DFT results

crystal & space group & system & method & remark & electron effective mass [mₑ] \\
\hline
rubidium fluoride & R3m & - & r2SCAN+D3(BJ)-ATM & - & 0.49 \\
Mg2Al2Se5 & P-3m1 & +3% shear strain between [1-100] and [0001] & rev-vdW-DF2 & - & 0.17 \\
ScGe3O6H3 & R3m & - & vdW-DF-cx & - & 0.87 \\
C16H4Br4N4 & P-1 & - & HSEsol & doubtful & 3.53 \\